Task: estimate the PBEsol + SOC result for LaOsSi3 in I4mm, tetragonal.
Answer: Tc with μ* = 0.10 1.7 K and Tc with μ* = 0.16 0.39 K